DFT results

monoclinic In$_3$Ga$_2$P$_3$As$_2$ in Cm, no. 8, neutral Ga on the In site (next to 1 As and 3 P), 30-atom cell, chemical potentials of the pure elements by PBEsol (remark: doubtful: it includes the strain energy of another functional's geometry) → ΔE$_f$ -0.08 eV
orthorhombic In$_4$P$_2$AsSb in Amm2, no. 38, neutral In on the Sb site, 32-atom cell, chemical potentials of the pure elements by PBE → ΔE$_f$ 1.31 eV
W2Mo2S7Te in P3m1, neutral Mo vacancy (site 1 of 2), 36-atom cell, from the pure elements by PET-OMat-S+D3(BJ) (machine-learned potential) → ΔE$_f$ 6.30 eV
hexagonal TaSiC$_2$ in P6$_3$mc, no. 186, neutral Li in an interstitial position, 32-atom cell, chemical potentials of the pure elements by rSCAN (remark: doubtful: it includes the strain energy of another functional's geometry) → ΔE$_f$ 0.57 eV
Bi$_2$Sb$_2$Se$_3$Te$_3$, neutral Se-site vacancy (site 2 of 3) in a sheet, 20-atom cell, chemical potentials of the pure elements by PET-MAD-S 1.6+D3(BJ) (machine-learned potential) → ΔE$_f$ 1.61 eV
trigonal Cd$_6$S$_5$Se in P3m1, no. 156, neutral Li in an interstitial position, 36-atom cell, chemical potentials of the pure elements by PBEsol → ΔE$_f$ -0.11 eV
orthorhombic Ti$_3$MoAl$_8$ in Imm2, no. 44, neutral Al-site vacancy (site 4 of 8), 24-atom cell, chemical potentials of the pure elements by r²SCAN (remark: doubtful: it includes the strain energy of another functional's geometry) → ΔE$_f$ 2.27 eV
hexagonal ZrTiInC in P$\bar{6}$m2, no. 187, neutral In-site vacancy (next to 6 In and 6 Zr), 32-atom cell, chemical potentials of the pure elements by PBEsol → ΔE$_f$ 2.61 eV
tetragonal Re$_3$MoO$_{12}$ in P4/mmm, no. 123, neutral interstitial Re, 32-atom cell, chemical potentials of the pure elements by r2SCAN+rVV10 (remark: doubtful: it includes the strain energy of another functional's geometry) → ΔE$_f$ 2.69 eV
rhombohedral Pb$_2$SSe in R$\bar{3}$m, no. 166, neutral H in an interstitial position, 28-atom supercell under +1.5% (0001) biaxial strain ({111} of the parent cubic lattice), pure-element chemical potentials by PW91 (remark: doubtful: it includes the strain energy of another functional's geometry) → ΔE$_f$ 0.92 eV
tetragonal Fe$_2$Co$_3$Ga in P4/mmm, no. 123, neutral Co-site vacancy (next to 6 Co and 8 Fe), 24-atom cell, chemical potentials of the pure elements by SevenNet-l3i5 (machine-learned potential) → ΔE$_f$ 1.26 eV
monoclinic InGa$_3$Al$_2$N$_6$ in Cm, no. 8, neutral N-site vacancy (next to 1 Al and 3 Ga), 24-atom cell, chemical potentials of the pure elements by LDA (remark: doubtful: it includes the strain energy of another functional's geometry) → ΔE$_f$ 4.52 eV
trigonal Co$_2$NiSi$_6$ in P$\bar{3}$m1, no. 164, neutral Ni-site vacancy, 36-atom cell, chemical potentials of the pure elements by PET-OMat-S (machine-learned potential) → ΔE$_f$ 2.43 eV
molybdenum (Mo), neutral single vacancy, 54-atom cell, chemical potentials of the pure elements by PBEsol (remark: doubtful) → ΔE$_f$ 3.12 eV [observed: Mo (bcc, Im-3m): vacancy formation energy 3.2 eV (monovacancy, quenching)]
B1 indium(III) nitride, neutral C in an interstitial position, 32-site supercell, μ_N at the N-rich limit by PET-OMAD-S (machine-learned potential) → ΔE$_f$ 3.72 eV
monoclinic GeSiN$_2$O in Cm, no. 8, neutral Ge-site vacancy, 30-atom cell, chemical potentials of the pure elements by r²SCAN (remark: doubtful: it includes the strain energy of another functional's geometry) → ΔE$_f$ 9.80 eV